Computed values

compound; symmetry; system; functional; remark; result
KNa2AsI6; R3; neutral antisite K on the Na sublattice (site 2 of 2), 40-atom host supercell; DFT (LDA); -; "calculated largest Eg near the Fermi energy 2.474 eV; calculated HOMO-LUMO gap 2.474 eV"
Fe2Co2PtNi; P-3m1; (11-20) surface, 8.1 Å film; DFT-r2SCAN; -; surface energy 2.3 J/m²
ScHfCu (1 0 0) surface; P4/nmm; t_film = 4.7 Å; WC; -; near-Fermi-level density of states (DOS, window half-width ≈ 0.2 eV) 1.506 states/eV per atom
BaBi2F12; P-1; Cl-for-F substitution (site 4 of 6), 1 of 24 replaced; DFT (LDA); -; substitutional energy 1.7 eV
Co2CuAl2; I4/mmm; -; DFT-PBEsol; -; "near-Fermi-level density of states (DOS, window half-width ≈ 0.2 eV) 0.812 states/eV per atom; DOS spin polarization near EF -58.79 %; GH 70.56 GPa; Hill Young's modulus EH 184.3 GPa; c11 211.5 GPa; c12 128.6 GPa"
GaAlNAs (1 1 0) surface; P2221; t_film = 3.6 Å; r2SCAN+rVV10; -; electron affinity χ 3.2 eV
ZrTiTa2Sn2Te12; P1; -; rVV10; -; average distance from Ti to its 6 nearest neighbors 2.826 Å
Zr4GeSi; P4/mcc; -; DFT (LDA); doubtful: it includes the strain energy of another functional's geometry; formation energy from the elements -0.8 eV/atom